Simulation summary

When a surface O atom (bonded to 2 Si, and to Hf of the adsorbate; 1.5 Å below the adsorbate-free surface's top heavy atom; one of 2 alike) beside intact adsorbed HfI4 on amorphous SiO2 with 4.1 Si-CH3 per nm² (coverage 0.69 per nm²) is calculated with r2SCAN+rVV10 (remark: one small patch, and a learned potential made the glass; at best metastable, as a reacted form is lower), the minimum O–Si bond length is 1.63 Å, the distance from O to its farthest bonded Si neighbor is 1.67 Å and the d(O–Hf_ads) is 2.34 Å.